{"formula": "AlGa2N2P", "sg": "P3m1, trigonal", "xc": "DFT (r2SCAN)", "density of states within about 0.2 eV of the Fermi level [states/eV per atom]": 0.047}
{"formula": "RaCrS2", "sg": "P4/nmm, tetragonal", "case": "ferromagnetic", "xc": "hybrid DFT (HSE06)", "remark": "doubtful: it includes the strain energy of another functional's geometry", "formation energy [eV per atom]": -1.6}
{"formula": "BaSiBr6", "sg": "Fm-3m, cubic", "xc": "PET-MAD-S 1.6 (machine-learned potential)", "bulk modulus [GPa]": 22}
{"formula": "Pb3SSe2", "sg": "P-3m1", "case": "-1.5% biaxial strain in the (0001) plane", "xc": "PET-MAD-S 1.6 (machine-learned potential)", "energy relative to the unstrained cell [meV/atom]": 2.523, "mean in-plane stress, positive in tension [GPa]": -0.952}
{"formula": "Ta2Ru4CoNi", "sg": "P4/mmm, tetragonal", "case": "-2% [001] uniaxial strain", "xc": "CHGNet 0.3.0 (machine-learned potential)", "remark": "doubtful: it relaxed to a cell whose proportions differ from the given one's by over 8%", "energy relative to the unstrained cell [meV/atom]": 0.656, "uniaxial stress, positive in tension [GPa]": -0.784}
{"formula": "Sr2CoPd3Ga4", "sg": "P-4m2, tetragonal", "xc": "PET-OMat-S (machine-learned potential)", "remark": "doubtful: it relaxed to a cell whose proportions differ from the given one's by over 8%", "formation energy [eV per atom]": -0.6}
{"formula": "ordered Mg0.5Hg0.25Zn0.25S", "sg": "R3m, rhombohedral", "case": "ordered R3m structure with 10% unlike-atom pairs", "xc": "hybrid DFT (HSE06)", "theoretical band gap [eV]": 1.6}
{"formula": "Au2CuSb", "sg": "P4/mmm", "xc": "DFT (r2SCAN)", "volume [Å³ per atom]": 18}